With a collision-limit estimate on ωB97M(2)//PBE0-D3(BJ) with Lindemann falloff, we obtain for the gas-phase reaction Al(N(CH3)2)(CH3)2 → Al(CH3N)(CH3)2 + CH3 (remark: not checked against measurements) a log10 of an upper bound on the rate constant in s⁻¹ (300 °C, in 100 Pa of N2) of -14.2.

Calculations on the gas-phase reaction OCHNCO → NCHO + CO with a collision-limit estimate on CCSD(T)//PBE0-D3(BJ) with Lindemann falloff (remark: not checked against measurements; the products need a change of spin) yield a log10 of an upper bound on the rate constant in s⁻¹ (300 °C, in 100 Pa of N2) of -15.3.

With a collision-limit estimate on CCSD(T)//PBE0-D3(BJ) with Lindemann falloff, we obtain for the gas-phase reaction MoOBr4 → MoBr4 + O (remark: not checked against measurements) a log10 of an upper bound on the rate constant in s⁻¹ (300 °C, in 100 Pa of N2) of -23.7.

With a collision-limit estimate on CCSD(T)//PBE0-D3(BJ) with Lindemann falloff, we obtain for the gas-phase reaction WOI2 → WOI + I (remark: not checked against measurements) a log10 of an upper bound on the rate constant in s⁻¹ (300 °C, in 100 Pa of N2) of -15.9.